Task: estimate the ωB97X-D3(BJ) result for gaseous MoClBr4⁻ (triplet, anion of: tetrabromochloromolybdenum).
Answer: lowest integrated spin density on a single Br atom (Hirshfeld partitioning) 0.04 and maximum Hirshfeld spin population ρs(Br) 0.11